DFT results

At the r2SCAN level, CePd2Al2 in P4/nmm (remark: the magnetic order is undecided) shows a largest atomic moment of 1.01 μB, a magnetisation of 0.15 T, a size of the spin polarisation at Fermi level of 6 % and a lead of parallel spins over the best other order of 0.0 meV per magnetic atom.

According to r2SCAN, Zr5B6 in Cmmm (remark: the magnetic order is undecided) has a largest atomic moment of 0.10 μB, a magnetisation of 0.08 T, a size of the spin polarisation at Fermi level of 33 % and a lead of parallel spins over the best other order of 4 meV per magnetic atom.